Q: What does DFT-PBEsol give for CrAl12 [Im-3]?
A: The mean atomic volume is 16.0 A^3/atom.

Q: What does DFT-PBEsol give for MgIr2N6 [Cmmm] (in the MgIr2O6 lattice)?
A: The density of states N(E) averaged over approximately EF ± 0.4 eV is 0.597 states/eV per atom.

Q: What does DFT-r2SCAN give for V2CrIr9 [P4/mmm]?
A: The calculated density is 18.86 g/cm³, the average nearest-neighbor distance is 2.678 Å, the cell length a is 3.811 Å, the unit-cell edge length c is 11.43 Å and the mean Ir-site bond distance (CN = 12) is 2.694 Å.

Task: estimate the DFT-r2SCAN result for Ru2CuAl6 [C2/m] (-1.2% strain applied along the [100] axis).
Answer: maximum distance from Al to its first-shell neighbors 3.187 Å and ⟨ε⊥⟩ 0.391 %